Computed values

Formula; Space group; Case; Functional; E_vac − E_F [eV]
calcium vanadium oxide (CaVO3); C2/m; (1 1 0) surface plane, terminated by half a plane of O, with Ca beneath; r2SCAN; 2.84
hexagonal BaVS3; P6_3/mmc; (10-11) surface plane, terminated by half a plane of S, with BaS beneath; r2SCAN; 4.67
yttrium palladium germanide (YPd2Ge2); I4/mmm; (0 0 1) surface plane, Ge-terminated, with 2 Pd beneath; r2SCAN; 4.47
C11b Zr2Cu; -; (0 0 1) surface plane, Zr-terminated, with Cu beneath; r2SCAN; 3.85
NpOs2 intermetallic; Fd-3m; (1 1 1) surface plane, terminated by 3 Os, with Np beneath; r2SCAN; 5.14
CuAl intermetallic; Pnma; (1 0 0) surface plane, Al-terminated, with Cu beneath; r2SCAN; 4.35
NiSi2P3; Imm2; (0 3 1) surface plane, P-terminated, with 2 P beneath; r2SCAN; 5.43
yttrium rhodium silicide (Y3RhSi2); Pnma; (0 0 1) surface plane, Y-terminated, with Si beneath; r2SCAN; 3.49
tungsten nickel phosphide (W2NiP3); C2/m; (2 0 -1) surface plane, P-terminated, with P and W2Ni beneath; r2SCAN; 5.31
nickel palladium aluminum phosphide (Ni4PdAlP); P4/mmm; (1 0 0) surface plane, terminated by half a plane of Ni2Al, with Ni2PdP beneath; r2SCAN; 4.43
Ta4WMn intermetallic; P4/mmm; (0 0 1) surface plane, Ta-terminated, with Mn beneath; r2SCAN; 4.27
Co3Ga; Pmmn; (010) surface, ending in 2 Co over CoGa; r2SCAN; 4.49
Ca4Mg3Ag intermetallic; P4/mmm; (1 0 0) surface plane, terminated by half a plane of Ca, with Mg3Ag beneath; r2SCAN; 2.89
PaPt5; F-43m; (111) surface, ending in Pa over Pt; r2SCAN; 3.80
hafnium niobium carbide (HfNb2C2); Immm; (1 0 3) surface plane, Nb-terminated, with HfC2 beneath; r2SCAN; 3.85
cerium ytterbium sulfide (CeYb3S6); P2_1/m; (1 0 -3) surface plane, S-terminated, with 2 S beneath; r2SCAN+rVV10; 5.91
Ca2AgSi3; Fmmm; (111) surface, ending in 2 Si over 2 Ca; r2SCAN; 3.96
silver magnesium tin telluride (AgMgSn2Te4); P2/m; (1 0 -1) surface plane, MgSnTe2-terminated, with Te beneath; r2SCAN+rVV10; 4.49
Heusler Co2FeGa; -; (1 1 1) surface plane, terminated by half a plane of Ga, with Co beneath; r2SCAN; 4.69
Rb3Au7 intermetallic; Cmmm; (0 1 0) surface plane, terminated by 2 Au, with Rb beneath; r2SCAN; 3.96
Y2RuZn4 intermetallic; P4/nmm; (1 1 0) surface plane, terminated by half a plane of YZn2, with Zn beneath; r2SCAN; 3.06
LaYAg2Sn2; P3m1; (10-10) surface, ending in Y (out of LaY) over AgSn; r2SCAN; 2.67
ScCo2; Fd-3m; (100) surface, ending in Sc over 2 Co; r2SCAN; 3.17
strontium tantalum oxide (Sr3Ta4O12); Im-3; (1 1 0) surface plane, terminated by 3 O (out of 4 O), with Sr2Ta2O2 beneath; r2SCAN; 3.47
tantalum nickel phosphide (Ta2NiP); P2_1/m; (1 0 -1) surface plane, P-terminated, with Ta beneath; r2SCAN; 4.58
strontium gold aluminum germanide (SrAuAl4Ge2); R-3m; (0001) surface plane, terminated by half a plane of Sr, with Ge beneath; r2SCAN; 2.06
scandium molybdenum silicide (Sc2Mo3Si4); Pnma; (0 0 1) surface plane, Sc2Mo2-terminated, with Si beneath; r2SCAN; 3.68
Ca2MnPt3 intermetallic; R-3m; (01-12) surface plane, Ca-terminated, with 2 Pt beneath; r2SCAN; 2.67
Mn2FeAl; Pmmm; (100) surface, ending in MnAl over MnFe; r2SCAN; 4.23
cobalt cadmium nitride (Co3CdN); Pm-3m; (1 1 1) surface plane, terminated by half a plane of N, with Co3Cd beneath; r2SCAN; 4.90
ScZr2Ru3; P4/mmm; (001) surface, ending in Ru over Zr; r2SCAN; 3.96
Sc4Pt5In; P4/mmm; (101) surface, ending in ScPt over PtIn; r2SCAN; 3.91